Task: estimate the HSE12s result for the (010) face of Na2Li2NpO5 (No. 8) (9.0 Å thick layer).
Answer: electron affinity χ 1.67 eV